{"formula": "orthorhombic CoPt3Cu2", "sg": "Pmm2, no. 25", "case": "(1 1 0) facet, 6.5 Å thick", "xc": "PBEsol", "work function [eV]": 5.44}
{"formula": "monoclinic ordered Ga0.2Al0.8P0.8As0.2", "sg": "Cm, no. 8", "case": "(0 1 0) facet, 5.8 Å thick", "xc": "PBEsol", "surface energy [J/m2]": 0.98}
{"formula": "tetragonal ordered PbSe0.75Te0.25", "sg": "I4/mmm, no. 139", "case": "neutral hydrogen interstitial defect (H_i), 40-site supercell, all Δμ = 0 relative to the elemental phases", "xc": "PBEsol", "remark": "doubtful", "formation energy [eV]": 0.73}
{"formula": "Mn3FeB4", "sg": "Pm", "case": "Pt substituting for Fe, 1 in 4", "xc": "PBEsol", "lattice constant a [Å]": 4.067, "lattice constant b [Å]": 2.984, "lattice constant c [Å]": 5.396, "mean distance from the doped site to its 7 nearest neighbours [Å]": 2.231, "change in volume per atom [%]": 2.262}
{"formula": "L13 Pt3Cu", "case": "neutral platinum on the copper site (Pt_Cu), 32-site supercell, μ_Cu at the Cu-rich limit", "xc": "PET-OMAD-S (machine-learned potential)", "formation energy [eV]": 0.75}
{"formula": "Cd2ZnS2Te", "sg": "P3m1", "case": "(11-20) surface, 6.2 Å film", "xc": "r2SCAN", "ionization energy [eV]": 5.77}
{"formula": "Zr5P2S4", "sg": "R-3m", "case": "Se substituting for P, 1 in 6", "xc": "r²SCAN+D3(BJ)", "density of states within about 0.4 eV of the Fermi level [states/eV per atom]": 0.348}
{"formula": "Sr5Ga2Al3Sn", "sg": "P-6m2", "case": "neutral Al-on-Ga antisite, 33-atom cell, from the pure elements", "xc": "PET-MAD-S 1.6 (machine-learned potential)", "formation energy [eV]": 0.58}
{"formula": "Sc5SiSe4", "case": "(100) film, slab thickness ca. 9 Å, Miller indices {310} in the underlying cubic lattice, S substitution at the outermost Se positions", "xc": "SG4", "density of states within about 0.2 eV of the Fermi level [states/eV per atom]": 0.512}
{"formula": "trigonal ordered Sn0.5Ge0.5Se", "sg": "P3m1, no. 156", "xc": "r2SCAN", "lattice constant a [Å]": 4.060, "lattice constant c [Å]": 21.69}
{"formula": "orthorhombic MoCo5Pt6", "sg": "Immm, no. 71", "xc": "PBEsol", "lowest optical phonon at the zone centre (negative if imaginary) [cm⁻¹]": 90.82}
{"formula": "triclinic Ag3PO4", "sg": "P-1, no. 2", "xc": "N12", "theoretical widest gap near the Fermi level [eV]": 0.673, "theoretical gap between filled and empty levels [eV]": 0.673}
{"formula": "triclinic MgPb3Sn2Te6", "sg": "P-1, no. 2", "case": "neutral tin on the tellurium site (Sn_Te) (next to 2 Mg, 3 Pb and 1 Sn), 36-atom host supercell", "xc": "r2SCAN", "mean outward shift of the defect site's first shell of neighbours [Å]": -0.087, "largest shift of a host atom [Å]": 0.400}
{"formula": "rhombohedral ordered In0.4Ga0.6P0.2Sb0.8", "sg": "R3m, no. 160", "case": "(11-20) facet, 4.3 Å thick", "xc": "r2SCAN", "mean distance to the nearest neighbour [Å]": 2.571, "distance between the film's outermost nuclei [Å]": 3.216, "shortest distance between two atoms [Å]": 2.294}
{"formula": "ferroelectric orthorhombic ZrO2", "case": "vanadium atom occupying a zirconium lattice site, 1-in-16 replacement", "xc": "HSE06", "lattice constant a [Å]": 5.287, "lattice constant b [Å]": 5.034, "lattice constant c [Å]": 5.075, "mean distance from the doped site to its 7 nearest neighbours [Å]": 2.117, "change in volume per atom [%]": -0.289}
{"formula": "ScHfSb", "sg": "P4/nmm", "case": "neutral Sb-on-Sc antisite, 24-atom cell, from the pure elements", "xc": "r2SCAN", "formation energy [eV]": 2.90}
{"formula": "orthorhombic BaGa2Al4", "sg": "Cmmm, no. 65", "xc": "HSE06", "remark": "doubtful", "density of states within about 0.2 eV of the Fermi level [states/eV per atom]": 0.263}
{"formula": "tetragonal PdNi4", "sg": "I4/mmm, no. 139", "case": "(1 0 0) facet, 8.9 Å thick", "xc": "r2SCAN", "surface energy [J/m2]": 2.12}
{"formula": "Ca2Cu3O5", "sg": "Cmmm", "case": "(100) surface, 5.8 Å film", "xc": "PBEsol", "theoretical band gap [eV]": 0.00}
{"formula": "tetragonal SrPtAgGa2", "sg": "P4/nmm, no. 129", "case": "(1 0 0) facet, 6.6 Å thick", "xc": "r²SCAN-L", "work function [eV]": 3.59}
{"formula": "hexagonal MgLa3Bi5", "sg": "P63/mcm, no. 193", "case": "copper atom occupying a magnesium lattice site (Cu_Mg), 1-in-4 replacement", "xc": "PBEsol", "lattice constant a [Å]": 9.682, "lattice constant c [Å]": 6.486, "mean distance from the doped site to its 8 nearest neighbours [Å]": 3.002, "change in volume per atom [%]": -0.803}
{"formula": "hexagonal YH3O3", "xc": "HSE06", "formation energy [eV/atom]": -2.06, "lab value": "formation enthalpy -1435 kJ/mol (298 K)"}
{"formula": "PdCu8", "sg": "I4/mmm", "case": "(100) surface, 15.3 Å film", "xc": "r2SCAN", "remark": "doubtful", "density of states within about 0.2 eV of the Fermi level [states/eV per atom]": 0.350}
{"formula": "triclinic Cd5ZnSe6", "sg": "P1, no. 1", "case": "indium atom occupying a cadmium lattice site (In_Cd) (site 1 of 5), 1-in-10 replacement", "xc": "r2SCAN", "lattice constant a [Å]": 4.287, "lattice constant b [Å]": 7.016, "lattice constant c [Å]": 11.45, "mean distance from the doped site to its 4 nearest neighbours [Å]": 2.717, "change in volume per atom [%]": 1.551}
{"formula": "monoclinic NiS2", "sg": "P21/c, no. 14", "case": "sheet, 1-layer slab", "xc": "r²SCAN+rVV10", "cleavage energy [J/m2]": 0.47}
{"formula": "Mn4Co5Pd", "sg": "P4/mmm", "xc": "PBEsol", "lattice constant a [Å]": 2.799, "lattice constant c [Å]": 14.47, "density [g/cm³]": 9.096, "mean distance to the nearest neighbour [Å]": 2.420, "mean distance from Pd to its 8 nearest neighbours [Å]": 2.616}
{"formula": "ZrGeO4", "sg": "P4/nbm", "xc": "HISS", "mean electron effective mass [m_e]": 1.22}
{"formula": "Zr3TiN4", "sg": "I4/mmm", "case": "neutral Zr vacancy (site 1 of 2), 32-atom cell, from the pure elements", "xc": "HSE06", "remark": "doubtful: it includes the strain energy of another functional's geometry", "formation energy [eV]": 3.33}
{"formula": "FePt3Ni2", "sg": "Cmmm", "case": "neutral Ni-on-Fe antisite, 36-atom cell, from the pure elements", "xc": "r²SCAN+rVV10", "remark": "doubtful: it includes the strain energy of another functional's geometry", "formation energy [eV]": 0.40}
{"formula": "Y3AsS2", "sg": "P-3m1", "case": "(10-10) surface, 6.8 Å film", "xc": "PBEsol", "work function [eV]": 3.44}
{"formula": "epsilon-FeSi", "case": "zinc atom occupying a silicon lattice site (Zn_Si), 1-in-16 replacement", "xc": "r2SCAN", "remark": "doubtful: the cells may be in different spin or electronic states, so their differences needn't come from the stated change", "substitution energy [eV]": 1.05}
{"formula": "W2Ir3Zn", "sg": "P4/mmm", "case": "Cd substituting for Zn, 1 in 4", "xc": "vdW-DF-cx", "remark": "doubtful: it includes the strain energy of another functional's geometry", "substitution energy [eV]": 1.09}